First-principles data

Compound & Space group & System & Method & Remark & Result \\
\hline
NH$_3$ attack on a Si(OH)$_2$F-OSi(OH)$_3$ cluster representing SiO$_2$ with Si–O bond rupture in aqueous medium & - & 1 M etchant, 3 more waters treated explicitly, associative channel & r2SCAN-D4/SMD//B3LYP-D4 & this method missed its lab check & Gibbs energy of the third reaction intermediate (adduct) minus the summed Gibbs energies of the individual reactants at 25 °C 69.8 kJ mol⁻¹; G(TS4) − G(separated reactants) for Si-O cleavage at 25 °C 77.5 kJ mol⁻¹; G(product complex) − G(separated reactants) at 25 °C 20.0 kJ mol⁻¹ \\
a-Al$_2$O$_3$ surface, OH coverage 7.2 nm⁻² & - & etch step *Al + *OH + HCl(g) + H2O(g) → *Al-Cl + H2O(g) + H2O(g) (HCl turning OH into H2O, with H2O as the proton's relay), surface unit cell of 1.11 nm² & HSE06-D3(BJ)//r2SCAN+rVV10 & not checked against measurements; a barrierless path may exist; a higher saddle may lie on the way; one patch of a glass that a learned potential made; other bonds change too; the saddle covers only a later part of the step; the saddle covers only part of the step; the saddle may be that of another motion; the surface is metastable, as it has a lower form & reverse activation barrier relative to the adsorbed products 0.26 eV \\
diamond cubic Si & - & zinc-hydrogen pair (Zn$_{Si}$–H$_{i}$), charge 0, spin 1/2, about C1 symmetry, nucleus: Si with 4 Si at 2.35 to 2.36 Å, 3.76 Å from the atom with the most spin & HSE & probably depends on the cell's size; the isotropic part lacks core polarization & A$_{iso}$(²⁹Si) -7.88 MHz; b(²⁹Si) (A∥ = a + 2b) -3.86 MHz \\
second transition state in the aqueous cleavage of the Si-N bond of Si(OH)3-NH2 (a cluster model of silicon nitride) by water & - & no further explicit waters, etchant at 1 mol/L, associative path; at this point: Si-N breaks & ωB97M-V/SMD//B3LYP-D4 & - & WBI(Si–N_leaving) 0.14; q$_{IAO}$(central Si) 1.92 e; IAO charge on the leaving N -0.83 e \\
monoclinic HfO2 & P21/c & Al on Hf's site, charge -1, no free-carrier scattering, 1e20 defects/cm³ & PBEsol (partly with r2SCAN force constants) + T-matrix and Boltzmann transport & the same calculation in r2SCAN missed its lab check on dopants that give free carriers; the host's anharmonic force constants fit less well than usual & average phonon-defect scattering rate at 1.5 THz due to the mass difference only 0.76 ns⁻¹; average phonon-defect scattering rate at 2 THz due to the mass difference only 2.3 ns⁻¹; average phonon-defect scattering rate at 3 THz due to the mass difference only 12 ns⁻¹; average phonon-defect scattering rate at 4 THz due to the mass difference only 38 ns⁻¹; average phonon-defect scattering rate at 6 THz due to the mass difference only 51 ns⁻¹; average phonon-defect scattering rate at 8 THz due to the mass difference only 19 ns⁻¹ \\
the reaction SiH2* → SiH* + H* on Cu(111) & - & - & r2SCAN+rVV10//rev-vdW-DF2 & not checked against measurements & surface reaction energy ΔE, each adsorbate in its own cell -0.07 eV \\
gaseous Ga(OiPr)2⁺ & - & singlet, cation of: diisopropoxogallium & ωB97X-D3(BJ) & - & Ga–O interatomic distance (central atom to ligand) 1.719 angstrom; angle between two Ga–O bonds 180 ° \\
otherwise H-covered Si(110) & - & reaction AsH3(g) → AsH2* + H* (dissociative adsorption; AsH2 goes to the Si atom and H to the Ge atom) at two bonded surface atoms (bare Si and bare Ge), 1.25 nm² cell & rev-vdW-DF2//r2SCAN+rVV10 & not checked against measurements & precursor-state adsorption energy before reaction (negative = bound) -0.65 eV; E(product) − E(separated reactants) -1.82 eV \\
amorphous InGaZnO$_4$ with a low mass density of 4.75 g cm⁻³ & - & In atom (bonded to 5 O and 1 H; to 6 O without the defect; 1.84 Å from the defect) at an O vacancy holding one H (charge -1; as H on metal; the missing O was bonded to 2 In and 1 Zn; nearest metals Zn at 1.8 Å, In at 2.3 Å, In at 2.3 Å, Ga at 3.2 Å and Ga at 3.7 Å) & r²SCAN & not checked against measurements; a learned potential made the glass; metals trap two of the electrons, and in HSE06 such forms are almost never as stable as charge +1; without the cell's charged background, about 0.2 eV higher per unit of positive charge; with the core hole its sign may differ & In 1s binding energy shift in the initial-state approximation, relative to the In mean in the pristine film -0.23 eV; initial-state In 1s core-level shift (CLS) from the same atom's binding energy in the pristine structure 0.04 eV \\
unimolecular dissociation pathway WCl$_3$(NH$_2$)⁻ → NH$_2$⁻ + WCl$_3$ in vacuum & - & - & ωB97M-V//ωB97X-D3(BJ) & not checked against measurements & 0 K dissociation energy 4.94 eV \\
electron-impact cracking of BF$_2$(OH) gas to BF(OH)⁺ + F + 2e⁻ & - & - & r2SCAN-D4//ωB97X-D3(BJ) & not checked against measurements & thermodynamic threshold energy at 0 K 14.85 eV \\
Cl substituting for Al at the Σ3 (111)[1-10] symmetric tilt grain boundary in CsCl-type IrAl & - & one solute atom per 0.62 nm² & GGA-PBEsol & not checked against measurements & solute binding energy at the most stable site relative to a substitutional site in bulk IrAl, negative if bound -1.61 eV \\
amorphous In-Zn-O with In:Zn = 1:1 & - & In atom (bonded to 5 O; 3.75 Å from the defect) at interstitial H (charge +1; as a hydroxyl; nearest metals Zn at 2.3 Å, Zn at 2.5 Å, In at 2.7 Å, Zn at 2.7 Å and In at 2.9 Å) & HSE06 on r2SCAN geometries & such values missed their lab check, which had only other elements; a learned potential made the glass; includes a lasting rearrangement of the glass & indium-115 quadrupolar coupling C_Q 264 MHz \\
free pair of neutral aluminum and silicon atoms & - & energies in the center-of-mass system, collision at zero impact parameter, lowest state found & scalar-relativistic CCSD(T) & not checked against measurements & distance of closest approach r$_0$ at E = 1000 eV 0.3787 angstrom; distance of closest approach r$_0$ at E = 3000 eV 0.2322 angstrom \\
body-centered tetragonal In & - & - & RPBE + Boltzmann transport with electron-phonon scattering & - & a-axis phonon-limited resistivity at 295 K 11.3 micro-ohm cm; ρ$_{ph}$ along the c axis at 295 K 11.4 micro-ohm cm; 295 K lattice-scattering resistivity ρ$_{ph}$ (harmonic mean over the three principal axes) 11.3 micro-ohm cm; EMFP at 295 K (ρλ product / phonon-limited resistivity) 7.10 nm \\
alpha-quartz SiO2 & P3221 & Cu on Si's site, charge 0, spin 3/2, about C2 symmetry, nucleus: Si with 4 O at 1.61 to 1.63 Å, 3.11 Å from the atom with the most spin, mean of 2 alike, the lower in isotropic coupling's size of 2 such & r2SCAN on HSE06 geometries & the isotropic part lacks core polarization & A$_{iso}$(²⁹Si) 0.12 MHz; b(²⁹Si) (A∥ = a + 2b) -0.85 MHz \\